| compound | space group | system | method | result |
|---|---|---|---|---|
| NaGa3SnP4 | P3m1 | - | hybrid DFT (HSE06) | calculated minimum direct band gap 1.71 eV; ρ_calc 3.99 g/cm³; energy above the convex hull of competing phases 22 meV per atom |
| Mn2Ti3GeO12 | Cmmm | - | PBEsol+U, on the structure from r2SCAN+U | clamped-ion dielectric permittivity ε(∞) 8.22 |
| TlFe2Te2 | Cmmm | - | DFT (r2SCAN) | site magnetic moment (max.) 3.04 Bohr magnetons; net magnetization 0.00 T; ferromagnetic stabilization energy relative to the lowest competing magnetic order -92 meV per magnetic atom |
| Li3Ti2V3FeCo4Ge5 | Imm2 | - | r2SCAN+rVV10 | net magnetic moment μ 0.00 μ_B/atom |
| AgZn2O(BO3) | Pbca | - | hybrid DFT (HSE06) | calculated minimum direct band gap 2.67 eV; ρ_calc 4.81 g/cm³; energy above the convex hull of competing phases 72 meV per atom |
| Mg6B2N | P-6m2 | - | DFT (r2SCAN) | heat of formation -0.28 eV atom⁻¹ |
| MnRh2O4 | Pnma | - | r2SCAN+U | cell volume per atom 10.4 Å^3/atom |
| CoGe | Pnma | no spin | DFT (r2SCAN) | heat of formation -0.04 eV atom⁻¹ |
| LiHf3S6 | P-3m1 | - | r2SCAN+rVV10 | bulk modulus B 46 GPa |
| AgBiTi2O6 | R3 | - | optB86b-vdW | cell volume per atom 11.9 Å^3/atom |
| Sb2Te3(100) surface | C2/m | - | r2SCAN+rVV10 | ionization potential 4.97 eV |
| NbW2C3 | P-6m2 | - | DFT-PBEsol | heat of formation -0.28 eV atom⁻¹ |
| Nd2Cd6Se9 | P-31m | - | DFT (r2SCAN) | cell volume per atom 29.8 Å^3/atom |
| Cd4SiAs4 | P-421c | (110) surface | r2SCAN+rVV10 | γ_surf 0.35 J m-2 |
| TiW | Cmmm | - | DFT (r2SCAN) | site magnetic moment (max.) 0.40 Bohr magnetons; net magnetization 0.00 T; Fermi-level spin polarization magnitude 0.00 %; ferromagnetic stabilization energy relative to the lowest competing magnetic order -12 meV per magnetic atom |
| Ta2VB2(310) surface | P4/mbm | - | DFT (r2SCAN) | γ_surf 3.80 J m-2 |